Computed values

orthorhombic AlAuMgCa (Cmc2_1) by r2SCAN+SOC => average DOS within approximately ±0.2 eV of the Fermi level 0.404 states/eV per atom
orthorhombic TaSr2RbO5 (Immm) by mBEEF (remark: doubtful) => harmonic average of the effective mass of holes over crystal directions 3.130 m_0
monoclinic TaP2 (C2/m) by r2SCAN+SOC => atomic volume 15.9 Å^3/atom
B2 AlRu (Pm-3m), +1.5% biaxial strain in the (110) plane by DFT (PBEsol) (remark: without LO-TO splitting) => highest phonon wavenumber at q = 0 (without LO–TO splitting) 325 1/cm
orthorhombic ordered LaZnAs0.25P0.75 (Imm2) by r2SCAN meta-GGA => average DOS within approximately ±0.4 eV of the Fermi level 0.367 states/eV per atom, highest Γ-point phonon frequency of the simulation cell 339.9 1/cm, mixing energy relative to LaZnAs and LaZnP in the P63/mmc structure 3.372 meV per atom
tetragonal LuSbSe (I4/mmm), on the lattice of ScSbSe by r2SCAN meta-GGA (remark: doubtful: differences from other cells or methods may come from unequal k-meshes, smearings or other settings) => lowest zone-center optical phonon frequency (negative if imaginary) 31.64 1/cm
tetragonal AlIn2Ti3 (P4/mmm) by DFT (PBEsol) => C33 154.9 GPa, C44 93.10 GPa, Drude ħω_p (rms average over x, y and z) 3.950 eV, in-plane Drude plasma frequency 4.516 eV, bulk resistivity × MFP, directional mean 10.95 10⁻¹⁶ Ω m², ρλ perpendicular to the c-axis 8.707 10⁻¹⁶ Ω m²
hexagonal HfTe2 (P6_3mc), at 3 GPa by LDA (VWN) => average DOS within approximately ±0.2 eV of the Fermi level 0.321 states/eV per atom
orthorhombic Zn2ZrMg (Amm2) by PET-OMAD-S (machine-learned potential) => atomic volume 17.6 Å^3/atom
rhombohedral ordered Mg0.6Zn0.4O (R-3m) by DFT (PBEsol) => lowest zone-center optical phonon frequency (negative if imaginary) 91.58 1/cm, mean clamped-ion dielectric constant 3.841, mean phonon thermal conductivity κph at a temperature of 300 K 9.474 W m⁻¹ K⁻¹, phonon thermal conductivity κph in the plane normal to c at 300 K 11.08 W m⁻¹ K⁻¹, lattice thermal conductivity in the c direction at 300 K 6.254 W m⁻¹ K⁻¹, average κL at 300 K (isotopically pure) 9.721 W m⁻¹ K⁻¹
CdAs2 (I4122), -1.5% uniaxial strain along [110] by DFT-LDA => atomic volume 23.8 Å^3/atom
orthorhombic ZnPd2V (Cmmm) by r2SCAN meta-GGA => average DOS within approximately ±0.4 eV of the Fermi level 0.647 states/eV per atom